[GGA-PBEsol] hexagonal Ti₂Co₃Ge (space group P6₃/mmc), (101̄0) face, slab thickness = 4.2 Å: surface energy σ = 2.82 J m-2
[r²SCAN] 15R-ZnS (space group R3m), (11-20) surface, 5.7 Å film: surface energy σ = 0.56 J m-2